Calculated properties

formula & case & method & remark & substitutional-solute segregation energy to the CoSi fracture surface from bulk CoSi (negative for favorable segregation) [eV] \\
\hline
substitutional Cu on the Si site at the CSL interface of B20-type CoSi(001) against O-terminated α-quartz SiO2(0001) & one solute atom per 1.54 nm², with SiO2 strained 2.9% and 1.8% to fit a 8:7 surface-cell match at 0° rotation & r2SCAN meta-GGA & not checked against measurements; an idealized interface, with no sites tried inside the SiO2; the partner has distorted; r2SCAN probably overstates its magnetism; the host has moments that may be an artifact; the interface was relaxed in a higher electronic state; the conductor would break within itself first; the fracture surfaces are metastable; the bare oxygen-rich face may have a lower form & -1.41 \\